DFT results

1. Mg₂O₈V₃ (P6₃mc, #186): HSE06 ΔHf -2.66 eV/atom
2. BaMg2Ga2N4 (P4/m): r2SCAN ΔHf -0.80 eV/atom
3. ε-NNi₃: revTPSS ΔHf 0.09 eV/atom
4. AgGaMgSe₃ (I4̄2d, #122): r2SCAN+rVV10 ΔHf -0.82 eV/atom
5. Hf2CN (R-3m): r2SCAN+rVV10 ΔHf -1.62 eV/atom
6. Ge₂Th (Cmmm, #65): r2SCAN ΔHf -0.67 eV/atom
7. FeB-type HfSi: PBEsol ΔHf -0.90 eV/atom [expt.: formation enthalpy -34 kcal/mol (298 K, listed as formation energy)]
8. F₄Ge (I4̄3m, #217): optB86b-vdW ΔHf -2.41 eV/atom
9. AlBi₁₇In₆O₃₆ (P1, #1): r2SCANh ΔHf -1.41 eV/atom
10. GeTi₂Zr (P4₂/n, #86): r2SCAN+rVV10 ΔHf -0.52 eV/atom
11. Mg₄STe₃ (Pmm2, #25): HSE06+D3 ΔHf -1.10 eV/atom
12. SbTe (P-3m1): rev-vdW-DF2 ΔHf -0.10 eV/atom
13. CoGdSn₂ (Cmcm, #63): r2SCAN ΔHf -0.39 eV/atom
14. AsBi₃O₃₆Ta₁₂ (Cm, #8): r2SCANh ΔHf -2.76 eV/atom
15. HoPtSi (Pnma, #62): r2SCAN ΔHf -1.31 eV/atom
16. BaO₉Si₄ (P6̄c2, #188): r2SCAN ΔHf -3.10 eV/atom
17. C16 RhZr₂: r2SCAN ΔHf -0.58 eV/atom
18. Bi₄CdTe₇ (P3̄m1, #164): r2SCAN+D4 ΔHf -0.30 eV/atom
19. LaAg5F8 (I-4m2): r2SCANh ΔHf -2.12 eV/atom
20. S₄Te₂Zr₃ (P3m1, #156): HSE06+D3 ΔHf -1.50 eV/atom
21. Ca₃Ge₃Zn₂ (Cmcm, #63): r2SCAN ΔHf -0.61 eV/atom
22. K₄O₅U (P1̄, #2): r2SCAN ΔHf -2.47 eV/atom
23. Al₈Cd₇HgSb₈Te₈ (P1, #1): HSEsol ΔHf -0.37 eV/atom
24. BC₇Zr₈ (Fm3̄m, #225), non-spin-polarized: r2SCAN ΔHf -0.92 eV/atom